Computed values

Compound	Symmetry	System	Theory	Calculated band gap [eV]
BaCuPS4	#82	(1 0 0) slab, 13.5 Å film	HISS	3.92
SrRhGa	#129	-	HISS	0.00